DFT results

When n-type conduction in hexagonal Na2O2 (P-62m) is calculated with HSE06 with spin–orbit coupling, the thermopower S with 1e+18 carriers/cm³ at 600 K is -554 uV/K, the thermopower S with 1e+19 carriers/cm³ at 600 K is -357 uV/K, the thermopower S with 1e+20 carriers/cm³ at 600 K is -173 uV/K and the thermopower S with 1e+21 carriers/cm³ at 600 K is -54 uV/K.
When n-type conduction in monoclinic BaSb3 (C2/m) is calculated with HSE06 with spin–orbit coupling, the thermopower S with 1e+18 carriers/cm³ at 600 K is 4 uV/K, the thermopower S with 1e+19 carriers/cm³ at 600 K is 3 uV/K, the thermopower S with 1e+20 carriers/cm³ at 600 K is -3 uV/K and the thermopower S with 1e+21 carriers/cm³ at 600 K is -54 uV/K.
We ran HSE06 with spin–orbit coupling on n-type conduction in orthorhombic PdS2 and found that its thermopower S with 1e+18 carriers/cm³ at 600 K is -657 uV/K, its thermopower S with 1e+19 carriers/cm³ at 600 K is -460 uV/K, its thermopower S with 1e+20 carriers/cm³ at 600 K is -268 uV/K and its thermopower S with 1e+21 carriers/cm³ at 600 K is -112 uV/K.
When holes in huntite-type Al3B4ErO12 is calculated with r2SCAN with spin–orbit coupling (remark: The holes are so heavy that they may hop rather than move in bands, which the calculation assumes), the thermopower S with 1e+18 carriers/cm³ at 600 K is 906 uV/K, the thermopower S with 1e+19 carriers/cm³ at 600 K is 709 uV/K, the thermopower S with 1e+20 carriers/cm³ at 600 K is 511 uV/K and the thermopower S with 1e+21 carriers/cm³ at 600 K is 317 uV/K.